Compound & Space group & Functional & Result \\
\hline
C14H9IN4O2 & P21 & r²SCAN+rVV10 & computed least direct gap 1.87 eV; computed band gap with spin-orbit coupling 1.81 eV \\
C₈H₈Br₄ & P2₁/c & r²SCAN+rVV10 & computed least direct gap 3.55 eV \\
ZnInCrS4 & Imma & HSE & computed least direct gap 2.59 eV \\
Na3O(NO2) & I4cm & HSE & computed least direct gap 2.38 eV; computed band gap with spin-orbit coupling 2.38 eV \\
CuAg₂F₆ & P2₁/c & HSE & computed least direct gap 1.81 eV \\
IrSrRbH₆ & F4̄3m & HSE & computed least direct gap 4.48 eV; computed band gap with spin-orbit coupling 4.06 eV; computed least direct gap with spin-orbit coupling 4.17 eV \\
FeLa₂N₃ & Immm & r²SCAN & computed least direct gap 0.66 eV \\
C₁₆H₄₀CuN₁₄ & I4/m & r²SCAN+rVV10 & computed least direct gap 1.78 eV \\
C15H18N4O3 & P21 & HSE & computed least direct gap 4.36 eV; computed band gap with spin-orbit coupling 4.36 eV \\
Ca₂V(HPO₄)₂(PO₄)·H₂O & C2/c & HSE & computed least direct gap 3.37 eV \\
UBr₂F₂ & C2/m & HSE & computed least direct gap 3.12 eV \\
TeSe₃O & P1 & HSE & computed least direct gap 2.11 eV; computed band gap with spin-orbit coupling 1.71 eV; computed least direct gap with spin-orbit coupling 1.99 eV \\
Ra3Zr2S7 & I4/mmm & HSE & computed least direct gap 1.60 eV; computed band gap with spin-orbit coupling 1.37 eV; computed least direct gap with spin-orbit coupling 1.52 eV \\
YKP₂S₆ & P1̄ & HSE & computed least direct gap 3.64 eV; computed band gap with spin-orbit coupling 3.54 eV \\
CoMgKCl₅ & C2/c & HSE & computed least direct gap 4.81 eV \\
C8H6F3NO & P-1 & HSE & computed least direct gap 4.46 eV; computed band gap with spin-orbit coupling 4.46 eV \\